At the r²SCAN+rVV10 level, a surface Ru atom (bonded to 9 Ru, and to Si and I of the adsorbate; 0.1 Å above the adsorbate-free surface's top heavy atom) beside reacted SiI4 (split into Si (on Ru) and 4 × I (on Ru)) on bare Ru(0001) (coverage 0.99 per nm²) (remark: other products may be lower) shows a smallest bonded Ru–Ru distance of 2.63 Å, a max. Ru-Ru bond distance of 2.78 Å, an interatomic distance of the Ru-Si bond (substrate to adsorbate) of 2.58 Å and an interatomic distance of the Ru-I bond (substrate to adsorbate) of 2.73 Å.